Calculated properties

We ran HSE06 on AgBa<sub>2</sub>F<sub>2</sub>LiTe<sub>2</sub> (space group P-4m2) and found that its computed least direct gap is 2.91 eV, its computed band gap with spin-orbit coupling is 2.66 eV, its density is 5.67 g/cm³ and its energy above competing phases is 21 meV/atom.

When Al<sub>2</sub>MgP<sub>4</sub>Si (space group Pmn2<sub>1</sub>) is calculated with HSE06, the computed least direct gap is 2.69 eV.

When ordered GeSe<sub>1.5</sub>S<sub>0.5</sub> (space group P4<sub>2</sub>/nmc) is calculated with HSE06, the computed least direct gap is 1.53 eV.

Experimentally, GaTe2Tl (I4/mcm) has a band gap of 1.2 eV (indirect). When GaTe<sub>2</sub>Tl (space group C2/c) is calculated with HSE06, the computed least direct gap is 0.91 eV and the computed band gap with spin-orbit coupling is 0.69 eV.